crystal & symmetry & system & functional & result \\
\hline
TiMo5 & Cmmm & on the lattice of VMo5 & MS-PBEl & density of states within about 0.2 eV of the Fermi level 0.445 states/eV per atom \\
tetragonal As1 Au1 Cu2 Te4 & I4̄2m & lattice parameters set to AgCu₂AsTe₄ values & DFT-r2SCAN & density of states within about 0.2 eV of the Fermi level 0.291 states/eV per atom \\
orthorhombic Ag1 Ru1 W2 & Cmmm & - & LDA (VWN) & density of states within about 0.2 eV of the Fermi level 0.655 states/eV per atom \\
cubic Ni5 Sc1 & F4̄3m & - & r²SCAN-L & density of states within about 0.2 eV of the Fermi level 1.435 states/eV per atom \\
cubic Hf1 Ni1 Pt1 Zn1 & F4̄3m & - & DFT-PBEsol & density of states within about 0.2 eV of the Fermi level 0.563 states/eV per atom; mean Fermi velocity 5.306 10⁵ m/s \\
cubic Co4 Cu1 Ni1 & F4̄3m & - & DFT-r2SCAN & density of states within about 0.2 eV of the Fermi level 0.906 states/eV per atom; spin polarisation near the Fermi level -70.38 %; largest spin moment on one atom 2.006 μB \\
hexagonal Au1 Rh3 & P6̄m2 & - & v2-sregTM & density of states within about 0.2 eV of the Fermi level 1.691 states/eV per atom; mean Fermi velocity 2.852 10⁵ m/s \\
Sc2Ge & P4/nmm & on the lattice of Ti2Ge & DFT-r2SCAN & density of states within about 0.2 eV of the Fermi level 0.536 states/eV per atom; Drude plasma energy (mean over directions) 2.729 eV; Drude plasma energy (in the basal plane) 2.869 eV; Drude plasma energy (along c) 2.422 eV; resistivity times mean free path, ρλ (mean over directions) 21.14 10⁻¹⁶ Ω m²; resistivity times mean free path, ρλ (in the basal plane) 19.48 10⁻¹⁶ Ω m² \\
orthorhombic N2 Ta1 Ti1 & Pmma & - & mBEEF & density of states within about 0.2 eV of the Fermi level 0.438 states/eV per atom \\
tetragonal H2 Hf2 Pd1 & I4/mmm & - & DFT-HSE06 & density of states within about 0.2 eV of the Fermi level 0.461 states/eV per atom \\
tetragonal ordered Ga₀.₆In₀.₄Bi & I4̄m2 & +2.4% equibiaxial strain in (100), other strain components zero & HSE12 & density of states within about 0.2 eV of the Fermi level 0.036 states/eV per atom; energy relative to the unstrained cell 11.64 meV/atom; mean in-plane stress, positive in tension 2.127 GPa \\
orthorhombic S1 V1 & Pnma & [001]–[100] shear strain: +1.5% & DFT-PBEsol & density of states within about 0.2 eV of the Fermi level 0.899 states/eV per atom; energy relative to the unstrained cell 1.368 meV/atom; shear stress 2.238 GPa \\
rhombohedral Au3 Pt2 & R3̄m & +2% equibiaxial strain in (0001), other strain components zero & DFT-r2SCAN & density of states within about 0.2 eV of the Fermi level 0.460 states/eV per atom; energy relative to the unstrained cell 17.13 meV/atom; mean in-plane stress, positive in tension 7.679 GPa \\
orthorhombic Se1 Ti3 & Cmcm & - & optB88-vdW & density of states within about 0.2 eV of the Fermi level 0.820 states/eV per atom \\
tetragonal Ba1 Ga3 In1 & I4̄m2 & (001) in-plane biaxial strain of +2% & DFT-HSE06 & density of states within about 0.2 eV of the Fermi level 0.251 states/eV per atom; energy relative to the unstrained cell 4.683 meV/atom; mean in-plane stress, positive in tension 1.566 GPa \\
orthorhombic Co1 Mo2 Rh1 & Pmmm & - & DFT-PBEsol & density of states within about 0.2 eV of the Fermi level 0.616 states/eV per atom; mean Fermi velocity 4.948 10⁵ m/s; shear modulus (Hill average) 135.7 GPa; Young's modulus (Hill average) 352.1 GPa; Poisson's ratio (Hill average) 0.297; longitudinal speed of sound in a polycrystal 6.557 km/s \\